DFT results

Task: estimate the r2SCAN on r2SCAN+rVV10 geometries result for a freestanding (101)-oriented tetragonal Hf0.5Zr0.5O2 (P42/nmc) thin film with a thickness of 6 cation layers (indexed on a 3.6 × 3.6 × 5.2 Å cell, Hf and Zr in alternate planes, with 2 H2O taken up on each face, doped with 2 N for O and 1 O vacancy per 45 Å² cell, dopants in the second cation layer at the face with the higher vacuum level before doping) (remark: not checked against measurements; includes a lasting rearrangement of the host).
Answer: nitrogen doping energy ΔE for film + NH3 → doped film + H2O 2.600 eV per N

Q: What does r2SCAN+rVV10 give for an antipolar Pbca HfO2 (001) slab in vacuum (6 cation layers) (indexed on a 10.0 × 5.2 × 5.0 Å cell, bare, doped with 2 N for O and 1 O vacancy per 52 Å² cell, dopants in the outermost cation layer) (remark: not checked against measurements)?
A: The nitrogen doping energy ΔE for film + NH3 → doped film + H2O is 2.164 eV per N and the dopant-induced shift in the vacuum-level step ΔE_vac (dopant side minus far side) is -1.05 eV.

Q: What does r2SCAN on r2SCAN+rVV10 geometries give for an antipolar Pbca ZrO2 (001) slab in vacuum (6 cation layers) (indexed on a 10.1 × 5.3 × 5.1 Å cell, bare, doped with 2 N for O and 1 O vacancy per 53 Å² cell, dopants in the second cation layer) (remark: not checked against measurements; includes a lasting rearrangement of the host; includes a move of the O vacancy to the surface)?
A: The nitrogen doping energy ΔE for film + NH3 → doped film + H2O is 2.647 eV per N and the dopant-induced shift in the vacuum-level step ΔE_vac (dopant side minus far side) is 0.72 eV.

Task: estimate the r2SCAN+rVV10 result for the 6-cation-layer rutile (P42/mnm) TiO2(110) slab in vacuum ((2×1) surface supercell, unpassivated, 2 N_O + 1 V_O per 38 Å², dopants in the subsurface (second) cation layer) (remark: not checked against measurements).
Answer: nitrogen doping energy ΔE for film + NH3 → doped film + H2O 2.981 eV per N and dopant-induced shift in the vacuum-level step ΔE_vac (dopant side minus far side) -1.02 eV